First-principles data

KBa<sub>3</sub>Sr<sub>4</sub>Ir<sub>4</sub>Ta<sub>4</sub>O<sub>24</sub> in No. 164 / DFT (r2SCAN) / crystallographic density D<sub>x</sub> 8.36 g cm⁻³ / decomposition energy (negative if stable) 41 meV per atom / cohesive energy 6.15 eV/atom / density of states at the Fermi energy 0.16 per eV per atom